{"formula": "Al4C2Ge", "sg": "R3m", "case": "at 3 GPa", "xc": "r2SCAN", "remark": "doubtful: the k-mesh, or the interpolation on it, may be too coarse", "density of states at the Fermi level [states/eV per atom]": 0.235}